First-principles data

Fe-Sn compound Fe3Sn, (0001) film, with a thickness of about 8 Å; DFT (PBEsol); workfunction 4.64 eV
SnHgSeTe (Pm), under -1.6% of biaxial strain in the (100) plane ({100} on the underlying tetragonal axes); rVV10; average DOS within approximately ±0.4 eV of the Fermi level 0.374 states/eV per atom
aluminum gallium oxide AlGaO3 (R-3, no. 148); DFT (PBEsol); atomic volume 9.1 Å³/atom
Li3LaCSe (Cm, no. 8), selenium-site arsenic (As_Se), substituted fraction x = 1/4; HSE06 hybrid DFT; theoretical maximum gap around the Fermi energy 1.919 eV; theoretical E_gap (HOMO-LUMO) 0.000 eV